Within PBEsol, the NiFe(001) surface (space group Pmma) (8.6 Å film) is found to have a magnetization M of 1.66 μB per atom.